Computed values

ZnSe, -1% biaxial strain in the (001) plane
functional: PET-OMat-S (machine-learned potential)
strain energy: 1.121 meV/atom
average in-plane stress (σ$_{xx}$ + σ$_{yy}$)/2 (tensile > 0): -0.762 GPa

CsCl-type CsBr (space group Pm$\bar{3}$m), +2.4% biaxial strain in the (110) plane
functional: DFT (PBEsol)
strain energy: 3.618 meV/atom
average in-plane stress (σ$_{xx}$ + σ$_{yy}$)/2 (tensile > 0): 0.619 GPa

Sb$_2$Te$_3$, two-dimensional crystal, -0.8% uniaxial strain along a shortest lattice vector
functional: PET-OMat-S (machine-learned potential)
strain energy: 0.248 meV/atom
2D uniaxial stress σ (positive in tension): -0.333 N/m

Ta$_2$O$_5$ (space group Cmmm), -0.8% biaxial strain in the (001) plane
functional: MACE-MPA-0+D3(BJ) (machine-learned potential)
strain energy: 2.972 meV/atom
average in-plane stress (σ$_{xx}$ + σ$_{yy}$)/2 (tensile > 0): -4.324 GPa

CaSnPbCl$_6$ (space group P312), +1.2% biaxial strain in the (0001) plane
functional: PET-OMat-S (machine-learned potential)
strain energy: 0.938 meV/atom
average in-plane stress (σ$_{xx}$ + σ$_{yy}$)/2 (tensile > 0): 0.389 GPa

Te-I, -2.25% uniaxial strain along [11-20], other dimensions held
functional: DFT (PBEsol)
strain energy: 3.006 meV/atom
uniaxial stress (tension positive): -1.377 GPa

ZrSn$_3$S$_4$Se$_4$ (space group P3m1), -1.2% biaxial strain in the (0001) plane
functional: PBE+D3(BJ)
strain energy: 3.273 meV/atom
average in-plane stress (σ$_{xx}$ + σ$_{yy}$)/2 (tensile > 0): -1.721 GPa

rock-salt TiN (space group Fm-3m), +2.4% biaxial strain in the (111) plane, other dimensions held
functional: MEAM (force field)
strain energy: 24.35 meV/atom
average in-plane stress (σ$_{xx}$ + σ$_{yy}$)/2 (tensile > 0): 16.05 GPa

PdCu$_4$Al$_4$Sn (space group Cm), +1% biaxial strain in the (001) plane
functional: DFT (PBEsol)
strain energy: 1.667 meV/atom
average in-plane stress (σ$_{xx}$ + σ$_{yy}$)/2 (tensile > 0): 2.016 GPa

ordered MoS$_{0.5}$SeTe$_{0.5}$ (space group Pm), -3% uniaxial strain along [010]
functional: r2SCAN+D3(BJ)
strain energy: 11.08 meV/atom
uniaxial stress (tension positive): -5.717 GPa

Ni3Pb2S2 (space group R-3m), +3% biaxial strain in the (0001) plane
functional: SevenNet-l3i5 (machine-learned potential)
strain energy: 7.184 meV/atom
average in-plane stress (σ$_{xx}$ + σ$_{yy}$)/2 (tensile > 0): 2.007 GPa

HfTaC$_2$ (space group P2/m), +2.4% uniaxial strain along [100]
functional: SevenNet-0 (machine-learned potential)
strain energy: 6.460 meV/atom
uniaxial stress (tension positive): 7.368 GPa

GeSiCSn (space group Pmn2$_1$), -3% uniaxial strain along [100]
functional: DFT (PBEsol)
remark: doubtful
strain energy: 10.82 meV/atom

Hg$_2$ZnTe$_3$ (space group C2), +2% biaxial strain in the (100) plane, other dimensions held
functional: DFT (PBEsol)
strain energy: 4.974 meV/atom
average in-plane stress (σ$_{xx}$ + σ$_{yy}$)/2 (tensile > 0): 1.284 GPa

Zn$_2$Sn$_3$O$_8$ (space group P6$_3$mc), -2% biaxial strain in the (0001) plane
functional: DFT (PBEsol)
strain energy: 10.24 meV/atom
average in-plane stress (σ$_{xx}$ + σ$_{yy}$)/2 (tensile > 0): -6.603 GPa

Pb$_3$HfNb$_2$O$_9$ (space group Cmmm), +2% biaxial strain in the (100) plane
functional: PET-MAD-S 1.6 (machine-learned potential)
strain energy: 9.862 meV/atom
average in-plane stress (σ$_{xx}$ + σ$_{yy}$)/2 (tensile > 0): 5.584 GPa

BaPbZr$_2$O$_6$ (space group Pmm2), +0.8% uniaxial strain along [001]
functional: MACE-MPA-0 (machine-learned potential)
strain energy: 0.434 meV/atom
uniaxial stress (tension positive): 1.087 GPa

In$_2$AlN$_3$ (space group P3m1), +2% biaxial strain in the (10-10) plane, other dimensions held
functional: SevenNet-0+D3(BJ) (machine-learned potential)
strain energy: 11.43 meV/atom
average in-plane stress (σ$_{xx}$ + σ$_{yy}$)/2 (tensile > 0): 6.273 GPa

In$_5$AlP$_6$ (space group Cm), -1.5% uniaxial strain along [001]
functional: SevenNet-0 (machine-learned potential)
strain energy: 1.122 meV/atom
uniaxial stress (tension positive): -0.922 GPa

Sc$_2$Se$_2$Te (space group R3m), -1% biaxial strain in the (0001) plane
functional: PBE+D3(BJ)
strain energy: 1.811 meV/atom
average in-plane stress (σ$_{xx}$ + σ$_{yy}$)/2 (tensile > 0): -1.127 GPa

ordered PbSnTe$_{0.5}$S$_{0.5}$Se (space group P4/mmm), +1.5% biaxial strain in the (100) plane, other dimensions held
functional: DFT (r2SCAN)
strain energy: 4.029 meV/atom
average in-plane stress (σ$_{xx}$ + σ$_{yy}$)/2 (tensile > 0): 1.368 GPa

ordered GaTe$_{0.5}$Se$_{0.5}$ (space group R3m), -1% biaxial strain in the (0001) plane
functional: SevenNet-0+D3(BJ) (machine-learned potential)
strain energy: 1.279 meV/atom
average in-plane stress (σ$_{xx}$ + σ$_{yy}$)/2 (tensile > 0): -0.774 GPa

orthorhombic ZnSiN$_2$ (space group Pna2$_1$), -2% biaxial strain in the (010) plane
functional: DFT (PBE)
strain energy: 10.60 meV/atom
average in-plane stress (σ$_{xx}$ + σ$_{yy}$)/2 (tensile > 0): -7.966 GPa

ordered LiTa$_{0.5}$Nb$_{0.5}$O$_3$ (space group R3), +2% uniaxial strain along [0001]
functional: PET-OMAD-S (machine-learned potential)
strain energy: 2.687 meV/atom
uniaxial stress (tension positive): 4.071 GPa

MgCd$_2$O$_3$ (space group P$\bar{3}$m1), +2% biaxial strain in the (0001) plane
functional: DFT (PBE)
strain energy: 6.407 meV/atom
average in-plane stress (σ$_{xx}$ + σ$_{yy}$)/2 (tensile > 0): 4.240 GPa

ordered InSe$_{0.125}$S$_{0.125}$Te$_{0.75}$ (space group Cmm2), +3% uniaxial strain along [001]
functional: DFT (PBE)
strain energy: 2.324 meV/atom
uniaxial stress (tension positive): 0.754 GPa

PbTe (space group P6$_3$/mmc), -1.5% biaxial strain in the (0001) plane
functional: DFT (PBE)
strain energy: 2.645 meV/atom
average in-plane stress (σ$_{xx}$ + σ$_{yy}$)/2 (tensile > 0): -0.785 GPa

beta-Sn3N4 (space group P63/m), +1% uniaxial strain along [0001]
functional: DFT (PBE)
strain energy: 1.127 meV/atom
uniaxial stress (tension positive): 2.053 GPa

ordered InP$_{0.5}$As$_{0.25}$Sb$_{0.25}$ (space group P$\bar{4}$m2), +0.75% biaxial strain in the (001) plane
functional: GFN1-xTB (tight binding)
strain energy: 0.548 meV/atom
average in-plane stress (σ$_{xx}$ + σ$_{yy}$)/2 (tensile > 0): 0.404 GPa

VMnB$_4$ (space group Pmmm), -1.2% biaxial strain in the (100) plane
functional: MACE-MPA-0 (machine-learned potential)
strain energy: 3.763 meV/atom
average in-plane stress (σ$_{xx}$ + σ$_{yy}$)/2 (tensile > 0): -6.804 GPa

ordered Hf$_{0.75}$Zr$_{0.25}$O$_2$ (space group Amm2), -1.5% biaxial strain in the (010) plane
functional: PET-OMAD-S (machine-learned potential)
strain energy: 4.636 meV/atom
average in-plane stress (σ$_{xx}$ + σ$_{yy}$)/2 (tensile > 0): -4.722 GPa

A7 Sb, +1% uniaxial strain along [11-20]
functional: DFT (PBE)
strain energy: 0.520 meV/atom
uniaxial stress (tension positive): 0.564 GPa